Computed values

Formula  Symmetry  System  Theory  Result
SiSF2  Amm2  substitutional boron on the silicon site  the study of a defect (r²SCAN+rVV10, against HSE06's band edges, with one trapped carrier's self-interaction removed)  defect formation energy at mid-gap under the most favorable growth conditions 0.80 eV
kyanite (Al2SiO5)  P-1  copper at an interstitial site  the study of a defect (r²SCAN, against HSE06's band edges)  defect formation energy at mid-gap under the most favorable growth conditions 3.97 eV; formation energy of interstitial Cu at mid-gap, referenced to elemental Cu 3.97 eV
orthorhombic silver thiogallate  -  substitutional zinc on the gallium site  the study of a defect (r²SCAN+rVV10, against HSE06's band edges)  defect formation energy at mid-gap under the most favorable growth conditions 0.15 eV
Bi4Sb3Br21  R-3  Pb on Bi's site  the study of a defect (r²SCAN+rVV10, against HSE06's band edges, with one trapped carrier's self-interaction removed)  defect formation energy at mid-gap under the most favorable growth conditions 0.34 eV